Calculated properties

ωB97M-V/SMD//B3LYP-D4 gives the first transition state in the aqueous cleavage of the Ga-P bond of Ga(OH)2(H2O)-PH2 (a cluster model of GaP) by acid hydrolysis with H3O⁺ (1 further explicit water, etchant at 1 mol/L, hydrolysis; at this point: H transfer) a Ga-P Wiberg bond order (bond to the leaving group) of 0.80, an intrinsic atomic orbital charge on the central Ga of 1.20 e and an intrinsic atomic orbital charge on the leaving P of 0.00 e.
ωB97M-V/SMD//B3LYP-D4 predicts that the second intermediate in the aqueous cleavage of the Ga-P bond of Ga(OH)2(H2O)-PH2 (a cluster model of GaP) by HF (no further explicit waters, etchant at 1 mol/L, a path on which the metal first binds the new group; at this point: with the bond whole and a new group other than water on the metal) has a Ga-P Wiberg bond order (bond to the leaving group) of 0.65, an intrinsic atomic orbital charge on the central Ga of 1.27 e, an intrinsic atomic orbital charge on the leaving P of 0.30 e and a Ga-F Wiberg bond order (new bond) of 0.55.
ωB97M-V/SMD//B3LYP-D4 predicts that the fourth intermediate in the aqueous oxidation of the Ga-P bond of Ga(OH)2(H2O)-PH2 (a cluster model of GaP) by H2O2 with H3O⁺ (3 further explicit waters, etchant at 1 mol/L, its parts already together, multistep oxidation; at this point: with the bond whole and a new group other than water on the metal after the oxidant has split) has a Ga-P Wiberg bond order (bond to the leaving group) of 0.71, an intrinsic atomic orbital charge on the central Ga of 1.21 e and an intrinsic atomic orbital charge on the leaving P of 0.86 e.
ωB97M-V/SMD//B3LYP-D4 predicts that TS1 for Ga–P cleavage by HF in the GaP cluster model Ga(OH)2(H2O)-PH2 in aqueous solution (2 further explicit waters, etchant at 1 mol/L, a path on which the metal first binds the new group; at this point: Ga-F forms, Ga-O breaks and 2 H transfers) has a Ga-P Wiberg bond order (bond to the leaving group) of 0.94, an intrinsic atomic orbital charge on the central Ga of 1.08 e, an intrinsic atomic orbital charge on the leaving P of -0.21 e and a Ga-F Wiberg bond order (forming bond) of 0.19.
ωB97M-V/SMD//B3LYP-D4 gives the intermediate in the aqueous cleavage of the Ga-P bond of Ga(OH)2(H2O)-PH2 (a cluster model of GaP) by water (3 further explicit waters, in pure water, hydrolysis; at this point: with the bond whole and no new group other than water on the metal) a Ga-P Wiberg bond order (bond to the leaving group) of 0.37, an intrinsic atomic orbital charge on the central Ga of 1.23 e and an intrinsic atomic orbital charge on the leaving P of 0.19 e.